Sn2C3Si3 (P3m1)
functional: MACE-MPA-0 (machine-learned potential)
lowest optical phonon at the zone centre (negative if imaginary): 49.67 cm⁻¹

AlCu6Pt (R-3m)
functional: EAM (force field)
lowest optical phonon at the zone centre (negative if imaginary): 76.36 cm⁻¹

2H-aluminum phosphide, at p = 1 GPa
functional: r²SCAN+D3(BJ)
lowest optical phonon at the zone centre (negative if imaginary): 108.4 cm⁻¹
mean electronic relative permittivity: 7.369
measured: AlP (F-43m) at ambient pressure: electronic permittivity 7.54

RuZrN2 (R-3m), (0001) biaxial strain, ε = -1%
functional: PET-OMAD-S+D3(BJ) (machine-learned potential)
lowest optical phonon at the zone centre (negative if imaginary): 111.4 cm⁻¹

cubic CsO4Cl (F-43m)
functional: SevenNet-l3i5 (machine-learned potential)
lowest optical phonon at the zone centre (negative if imaginary): 27.81 cm⁻¹

Ga2CS (R3m)
functional: DFT-LDA
lowest optical phonon at the zone centre (negative if imaginary): 99.78 cm⁻¹

Ni6Pd2Ge7Si (Pm)
functional: SevenNet-0 (machine-learned potential)
lowest optical phonon at the zone centre (negative if imaginary): 38.16 cm⁻¹

wurtzite aluminum nitride, at the lattice parameters of GaN
functional: GGA-PBE
lowest optical phonon at the zone centre (negative if imaginary): 234.3 cm⁻¹
mean electronic relative permittivity: 4.795
long-wavelength refractive index (mean over directions): 2.190
birefringence (extraordinary less ordinary index): 0.059
measured: unstrained AlN (P63mc): electronic permittivity 4.6, refractive index 2.2

BiLiPd2 (Fm-3m)
functional: PET-OMAD-S (machine-learned potential)
lowest optical phonon at the zone centre (negative if imaginary): 88.22 cm⁻¹

BiYSbO4Br (I4/mmm), ε_biax = +1.5% in the (001) plane, all other strains zero
functional: PET-OMat-S (machine-learned potential)
lowest optical phonon at the zone centre (negative if imaginary): 48.24 cm⁻¹

LiNa2F3 (P-3m1), (0001) biaxial strain, ε = -1%
functional: PET-OMAD-S (machine-learned potential)
lowest optical phonon at the zone centre (negative if imaginary): 130.3 cm⁻¹

InGaO3 (R3m)
functional: GGA-PBEsol
lowest optical phonon at the zone centre (negative if imaginary): 126.5 cm⁻¹
mean electronic relative permittivity: 4.623
long-wavelength refractive index (mean over directions): 2.150